Q: What does optB86b-vdW give for neutral interstitial zirconium (Zr_i) in HfZr2TaSe8 (space group C2/m) (24-atom host supercell)?
A: The density of electronic states g(E) within roughly 0.4 eV on either side of the Fermi level is 0.400 states/eV per atom.

Task: estimate the r2SCAN meta-GGA result for the neutral indium vacancy (V_In) (site 1 of 3) in In3Ga3As2Sb4 (space group P3m1) (36-atom host supercell) (remark: doubtful).
Answer: net magnetic moment of the simulation cell (spin only) 0.333 μ_B and maximum atom-resolved spin moment 0.047 μ_B